Computed values

r²SCAN predicts that BaPt2Ge2 (I4/mmm) has a net spin moment of 0.0 μB per atom.
LDA gives Hf2Ti2NbSn3 (C2/m) a net spin moment of 0.0 μB per atom.
r²SCAN predicts that ScOF (Fdd2) has a net spin moment of 0.0 μB per atom.
r²SCAN predicts that NaSrSb (P4/nmm) has a net spin moment of 0.0 μB per atom.
GGA-PBEsol predicts that Ba2CeO4 (Pbam) has a net spin moment of 0.0 μB per atom.
r2SCAN+rVV10 predicts that BaSrP2O7 (Cmc21) has a net spin moment of 0.0 μB per atom.
r²SCAN predicts that bcc Fe (Im-3m) has a net spin moment of 2.6 μB per atom. In the lab, Fe (Im-3m) shows a saturation moment per atom of 2.21 μB (0 K).
r2SCAN+rVV10 gives Cd2Sb2O7 (Fd-3m) a net spin moment of 0.0 μB per atom.
r²SCAN gives KLaF4 (I41/amd) a net spin moment of 0.0 μB per atom.
r²SCAN gives Ba2Ni2CuN2 (Cmce) a net spin moment of 0.0 μB per atom.
r²SCAN gives ZrNi2Al5 (I4/mmm) a net spin moment of 0.0 μB per atom.
r²SCAN gives Bi5Cu4S10 (C2/m) a net spin moment of 0.0 μB per atom.
GGA-PBE gives TiS2 (Immm) a net spin moment of 0.0 μB per atom.
r²SCAN predicts that KPd3In2 (P6/mmm) has a net spin moment of 0.0 μB per atom.
r²SCAN gives ThMoB4 (Cmmm) (remark: the magnetic order is undecided) a net spin moment of 0.1 μB per atom.
r²SCAN predicts that Cs2Mg2(SO4)3 (P63) has a net spin moment of 0.0 μB per atom.
r²SCAN predicts that GaAcO3 (Pm-3m) has a net spin moment of 0.0 μB per atom.
r²SCAN predicts that AcTh3N5 (R3m) has a net spin moment of 0.0 μB per atom.
r2SCAN+rVV10 predicts that Tl3PaS4 (I-43m) has a net spin moment of 0.0 μB per atom.
r2SCAN+rVV10 gives L12 TiPd3 a net spin moment of 0.0 μB per atom.
HSE06+D3 gives NaPbIO6 (P312) a net spin moment of 0.0 μB per atom.
r²SCAN gives ScFeP (Pnma) a net spin moment of 0.7 μB per atom.
r2SCAN+rVV10 predicts that SnAs2O7 (R-3) has a net spin moment of 0.0 μB per atom.
r2SCAN+rVV10 gives CrRh2Te4 (C2/m) a net spin moment of 0.0 μB per atom.